Computed values

## MgO in Fm-3m, Fe on Mg's site, charge +1, spin 5/2, about Oh symmetry, nucleus: Fe with 6 O at 2.05 Å, part of the defect and with the most spin
PBEsol on HSE06 geometries results
Voronoi spin population of the atom: 4.020 electrons

## rutile titanium dioxide, Mn-on-Ti substitution, charge -1, spin 2, about D2h symmetry, nucleus: Ti with 6 O at 1.89 to 2.00 Å, 2.9 Å from the atom with the most spin, mean of 2 alike
r²SCAN on HSE06 geometries results
Voronoi spin population of the atom: 0.029 electrons

## monoclinic zirconium dioxide, Cl-Ta pair (Cl_{O}–Ta_{Zr}), charge -1, spin 1/2, on the O site with 3 Zr at a mean 2.09 Å, about C1 symmetry, nucleus: Zr with 7 O at 2.07 to 2.30 Å, 3.39 Å from the atom with the most spin
DD-PBE0 on HSE06 geometries results
remark: this charge is never the stable one
Voronoi spin population of the atom: 0.005 electrons

## monoclinic hafnia in P2_1/c, La-Cu pair (La_{Hf}–Cu_{i}), charge +1, spin 1/2, about C1 symmetry, nucleus: Cu with 4 O at 1.91 to 1.92 Å and 2 Hf at 2.56 Å, part of the defect and with the most spin
r²SCAN on HSE06 geometries results
Voronoi spin population of the atom: 0.561 electrons

## HZO in Pc, Mg-Sr pair (Mg_{Hf}–Sr_{Hf}), polar orthorhombic phase, Hf and Zr in alternate (001) planes, charge -1, spin 1/2, about C1 symmetry, nucleus: Hf with 7 O at 2.05 to 2.27 Å, 4.56 Å from the atom with the most spin
PBEsol on HSE06 geometries results
remark: this charge is never the stable one
Voronoi spin population of the atom: 0.001 electrons

## C-type yttria, Hf-on-Y substitution, charge 0, spin 1/2, on the Y site with 6 O at a mean 2.28 Å, about C1 symmetry, nucleus: Y with 6 O at 2.27 to 2.36 Å, 3.82 Å from the atom with the most spin
PBEsol on HSE06 geometries results
Voronoi spin population of the atom: 0.117 electrons

## zinc blende gallium arsenide, N-O pair (N_{As}–O_{As}), charge 0, spin 1/2, about Cs symmetry, nucleus: As with 4 Ga at 2.45 to 2.46 Å, 6.28 Å from the atom with the most spin, mean of 2 alike
HSE06 results
remark: this charge is never the stable one
Voronoi spin population of the atom: 0.015 electrons
atomic s spin population ρs (PAW sphere): 0.002 electrons
net p-electron spin within the atom's projector augmented-wave sphere: 0.007 electrons

## alpha-quartz silica in P3_221, Ga-K pair (Ga_{Si}–K_{i}), charge +1, spin 1/2, about C1 symmetry, nucleus: O with 1 Si at 1.62 Å, 1 Ga at 1.81 Å and 1 K at 2.77 Å, 2.47 Å from the atom with the most spin
r²SCAN on HSE06 geometries results
remark: HSE06, which gave the structure, may spread the hole too far
Voronoi spin population of the atom: 0.249 electrons

## wurtzite GaN in P63mc, interstitial Ir, charge +2, spin 1/2, about Cs symmetry, nucleus: Ir with 3 N at 1.74 to 2.18 Å and 4 Ga at 2.33 to 2.73 Å, part of the defect and with the most spin
DD-PBE0 on HSE06 geometries results
remark: this charge is never the stable one
Voronoi spin population of the atom: 0.507 electrons

## hexagonal La2O3 in P-3m1, Hf on La's site next to N on O's site, charge +1, spin 1/2, on the O site with 6 La at a mean 2.73 Å, about C1 symmetry, nucleus: La with 7 O at 2.35 to 2.85 Å, 4.83 Å from the atom with the most spin
DD-PBE0 on HSE06 geometries results
remark: this charge is never the stable one
Voronoi spin population of the atom: 0.002 electrons

## zircon-type hafnium silicate, P-Ti pair (P_{Si}–Ti_{Hf}), charge -3, spin 1, about C1 symmetry, nucleus: Si with 4 O at 1.65 to 1.74 Å and 1 P at 2.33 Å, 3.53 Å from the atom with the most spin
PBEsol on HSE06 geometries results
Voronoi spin population of the atom: 0.008 electrons

## 4H-silicon carbide, Al-Ge pair (Al_{Si}–Ge_{Si}), 4H polytype, charge 0, spin 1/2, on the hexagonal site of Si and the hexagonal site of Si, about C1 symmetry, nucleus: C with 3 Si at 1.88 Å and 1 Ge at 1.98 Å, 6.3 Å from the atom with the most spin
r²SCAN on HSE06 geometries results
remark: probably depends on the cell's size
Voronoi spin population of the atom: 0.065 electrons